DFT results

anatase TiO2 in I41/amd, Ni on Ti's site, charge +2, spin 1, about C2 symmetry, nucleus: Ti with 6 O at 1.87 to 2.37 Å, 2.37 Å from the atom with the most spin, mean of 2 alike by HSE (remark: hardly checked against measurements for such a metal; a lower, rearranged state exists) -> ⁴⁷Ti Fermi contact term a_iso 0.70 MHz, A_dip(⁴⁷Ti) (A∥ = A_iso + 2A_dip) -0.05 MHz
tetragonal STO, point defect Tc_Ti, charge +2, spin 1/2, about C1 symmetry, nucleus: Ti with 6 O at 1.89 to 2.01 Å, 3.94 Å from the atom with the most spin by PBEsol on HSE06 geometries (remark: hardly checked against measurements for such a metal; some of the distortion may be the host's own) -> ⁴⁷Ti Fermi contact term a_iso 1.22 MHz, A_dip(⁴⁷Ti) (A∥ = A_iso + 2A_dip) 0.28 MHz